Simulation summary

According to r2SCAN+rVV10, a free-standing (100) film of 7 cation layers cut from rock salt (Fm-3m) MgO (3×3 cell, bare, doped with 1 Sr for Mg per 79 Å² cell, dopants in the outermost cation layer) (remark: not checked against measurements) has a solution energy (taking up rock-salt SrO and giving off rock-salt MgO) of 0.161 eV per Sr and a change on doping in the vacuum-level step (face near the dopants minus far face) of -1.05 eV.

According to r2SCAN on r2SCAN+rVV10 geometries, a free-standing (111) film of 6 cation layers cut from monoclinic (P21/c) Hf0.5Zr0.5O2 (Hf and Zr in alternate planes, bare, doped with 1 Sr for Hf and 1 O vacancy per 49 Å² cell, dopants in the outermost cation layer) (remark: not checked against measurements) has a solution energy (taking up rock-salt SrO and giving off monoclinic HfO2) of -0.742 eV per Sr and a change on doping in the vacuum-level step (face near the dopants minus far face) of -0.44 eV.

According to LDA on r2SCAN+rVV10 geometries, a substrate-free ZrO2 film 6 cation layers thick, cut parallel to the (001) plane of the monoclinic P21/c crystal (2×1 cell, bare, 1 Sr_Zr + 1 V_O per 54 Å² cell, dopants in the second cation layer) (remark: not checked against measurements) has a solution energy (taking up rock-salt SrO and giving off monoclinic ZrO2) of 0.305 eV per Sr and a change on doping in the vacuum-level step (face near the dopants minus far face) of -0.95 eV.